First-principles data

| Crystal | Symmetry | System | Functional | Remark | Result | expt. |
|---|---|---|---|---|---|---|
| cuprite (Cu2O) | - | +1.5% biaxial strain in the (001) plane | GGA-PBEsol | - | crystallographic density Dx 6.252 g/cm³; nearest-neighbor distance averaged over all atoms 1.835 Å; shortest O–neighbor distance in the first coordination shell 1.835 Å; longest O–X distance (X = first-shell neighbor) 1.835 Å; strain perpendicular to the (001) plane -2.673 % | unstrained Cu2O (Pn-3m): density = 6 g/cm³ (293 to 298 K) |
| Ge3 O7 Sn1 | C2, #5 | - | r²SCAN | - | crystallographic density Dx 5.640 g/cm³; nearest-neighbor distance averaged over all atoms 1.813 Å; unit-cell parameter a 6.946 Å; b-axis lattice constant 8.129 Å; unit-cell edge length c 4.741 Å; angle between the a and c axes of the conventional cell 99.30 deg | - |
| O5 Sb1 Ta1 | Pm, #6 | - | DFT-LDA | - | crystallographic density Dx 6.708 g/cm³; unit-cell parameter a 3.837 Å; angle between the a and c axes of the conventional cell 104.6 deg | - |
| luzonite-type In0.25Ga0.75As | - | +1.2% biaxial strain in the (001) plane | GGA-PBEsol | - | crystallographic density Dx 5.332 g/cm³; nearest-neighbor distance averaged over all atoms 2.493 Å; shortest As–neighbor distance in the first coordination shell 2.476 Å; longest As–X distance (X = first-shell neighbor) 2.602 Å; strain perpendicular to the (001) plane -1.123 % | - |
| Ge1 Si1 Te8 Zr2 | Pmmm, #47 | - | r²SCAN | - | crystallographic density Dx 5.697 g/cm³; nearest-neighbor distance averaged over all atoms 2.804 Å; unit-cell parameter a 4.127 Å; b-axis lattice constant 9.588 Å; unit-cell edge length c 9.606 Å; ⟨d⟩ from the Zr site to its 6 NNs 2.856 Å | - |
| Na1 O2 Sb1 | R-3m, #166 | at 4.5 GPa | GGA-PBE | - | crystallographic density Dx 5.277 g/cm³; nearest-neighbor distance averaged over all atoms 2.380 Å; ⟨d⟩ from the Sb site to its 4 NNs 2.354 Å | - |
| HfZrSi2O8 | Pm | - | GGA-PBE | - | crystallographic density Dx 5.660 g/cm³; nearest-neighbor distance averaged over all atoms 1.746 Å; unit-cell parameter a 5.436 Å; b-axis lattice constant 3.634 Å; unit-cell edge length c 6.891 Å; angle between the a and c axes of the conventional cell 102.0 deg | - |
| Hf1 O8 Sn1 Zr2 | P-4m2, #115 | - | GGA-PBE | - | crystallographic density Dx 7.242 g/cm³; nearest-neighbor distance averaged over all atoms 2.063 Å; unit-cell parameter a 3.610 Å; unit-cell edge length c 10.69 Å; ⟨d⟩ from the Sn site to its 4 NNs 2.070 Å | - |
| ZrS2 | Fd-3m | - | GGA-PBEsol | - | crystallographic density Dx 3.783 g/cm³; nearest-neighbor distance averaged over all atoms 2.551 Å; unit-cell parameter a 10.29 Å; ⟨d⟩ from the Zr site to its 6 NNs 2.551 Å | ZrS2 (hexagonal, P-3m1): density = 3.82 g/cm³ (theoretical density) |
| N2 Si1 Zn1 | R3m, #160 | - | GGA-PBEsol | - | crystallographic density Dx 4.821 g/cm³; nearest-neighbor distance averaged over all atoms 1.779 Å; unit-cell parameter a 3.058 Å; unit-cell edge length c 15.49 Å; ⟨d⟩ from the Si site to its 4 NNs 1.821 Å | - |
| hexagonal CdTe | - | - | GGA-PBEsol | - | crystallographic density Dx 5.797 g/cm³; nearest-neighbor distance averaged over all atoms 2.815 Å; unit-cell parameter a 4.592 Å; unit-cell edge length c 7.531 Å; ⟨d⟩ from the Cd site to its 4 NNs 2.816 Å | density = 5.9 g/cm³ (wurtzite, 300 K), a = 4.57, c = 7.47 Å (hexagonal) |
| ordered ZnS0.5Se0.5 | R3m, #160 | - | GGA-PBEsol | - | crystallographic density Dx 4.838 g/cm³; nearest-neighbor distance averaged over all atoms 2.349 Å; unit-cell parameter a 3.885 Å; unit-cell edge length c 19.05 Å; closest interatomic contact involving zinc 2.316 Å | - |
| Ca1 F6 Sn1 | R-3, #148 | - | GGA-PBEsol | - | crystallographic density Dx 3.230 g/cm³; nearest-neighbor distance averaged over all atoms 2.008 Å; unit-cell parameter a 5.757 Å; unit-cell edge length c 14.66 Å; ⟨d⟩ from the Ca site to its 6 NNs 2.243 Å | - |
| Co1 Ge1 Pd1 Si1 | Pmn21, #31 | - | GGA-PBEsol | - | crystallographic density Dx 8.119 g/cm³; nearest-neighbor distance averaged over all atoms 2.340 Å; unit-cell parameter a 3.312 Å; b-axis lattice constant 5.433 Å; unit-cell edge length c 6.048 Å; ⟨d⟩ from the Pd site to its 10 NNs 2.606 Å | - |
| C1 Hf4 N4 Zr1 | R3m, #160 | - | GGA-PBEsol | - | crystallographic density Dx 12.49 g/cm³; nearest-neighbor distance averaged over all atoms 2.253 Å; unit-cell parameter a 3.201 Å; unit-cell edge length c 39.24 Å; ⟨d⟩ from the Zr site to its 6 NNs 2.284 Å | - |
| Re2SeTe3 | Imm2 | - | rev-vdW-DF2 | - | crystallographic density Dx 9.585 g/cm³; nearest-neighbor distance averaged over all atoms 2.637 Å; unit-cell parameter a 3.377 Å; b-axis lattice constant 27.17 Å; unit-cell edge length c 6.301 Å; ⟨d⟩ from the Re site to its 6 NNs 2.675 Å | - |
| Ag1 Au1 Ca2 Sb4 | P-4m2, #115 | - | GGA-PBEsol | - | crystallographic density Dx 7.516 g/cm³; nearest-neighbor distance averaged over all atoms 2.998 Å; unit-cell parameter a 4.428 Å; unit-cell edge length c 9.825 Å; ⟨d⟩ from the Ca site to its 12 NNs 3.272 Å | - |
| Br2 Pb1 | P-3m1, #164 | - | rev-vdW-DF2 | - | crystallographic density Dx 5.750 g/cm³; nearest-neighbor distance averaged over all atoms 3.058 Å; unit-cell parameter a 4.414 Å; unit-cell edge length c 6.282 Å; ⟨d⟩ from the Pb site to its 4 NNs 3.058 Å | Br2 Pb1 (lead chloride type, Pnma): density = 6.6 g/cm³ |
| P4 S1 Ti2 | P-6m2, #187 | - | GGA-PBE | - | crystallographic density Dx 2.728 g/cm³; nearest-neighbor distance averaged over all atoms 2.353 Å; unit-cell parameter a 4.209 Å; unit-cell edge length c 9.990 Å; ⟨d⟩ from the S site to its 3 NNs 2.430 Å | - |
| O6 Pb2 Ti1 Zr1 | Amm2, #38 | - | GGA-PBEsol | - | crystallographic density Dx 7.963 g/cm³; nearest-neighbor distance averaged over all atoms 2.009 Å; unit-cell parameter a 7.931 Å; b-axis lattice constant 5.762 Å; unit-cell edge length c 5.928 Å; ⟨d⟩ from the Pb site to its 12 NNs 2.899 Å | - |
| CdHgS2 | Pmn21 | - | GGA-PBE | - | crystallographic density Dx 5.917 g/cm³; nearest-neighbor distance averaged over all atoms 2.573 Å; unit-cell parameter a 4.221 Å; b-axis lattice constant 7.291 Å; unit-cell edge length c 6.878 Å; ⟨d⟩ from the S site to its 4 NNs 2.581 Å | - |
| ordered Ta0.5Nb0.5Al3 | C2/m, #12 | C2/m order with 83% unlike pairs | GGA-PBEsol | - | crystallographic density Dx 5.803 g/cm³; nearest-neighbor distance averaged over all atoms 2.702 Å; unit-cell parameter a 9.347 Å; b-axis lattice constant 11.47 Å; unit-cell edge length c 7.650 Å; angle between the a and c axes of the conventional cell 114.2 deg | - |
| C1 Hf2 Si1 | R-3m, #166 | - | GGA-PBE | - | crystallographic density Dx 10.55 g/cm³; nearest-neighbor distance averaged over all atoms 2.414 Å; unit-cell parameter a 3.294 Å; unit-cell edge length c 19.95 Å; ⟨d⟩ from the Hf site to its 3 NNs 2.284 Å | - |
| Fe1 Ni1 O2 | Fd-3m, #227 | - | GGA-PBE | not the ground state | crystallographic density Dx 6.221 g/cm³; nearest-neighbor distance averaged over all atoms 2.134 Å; unit-cell parameter a 8.554 Å | - |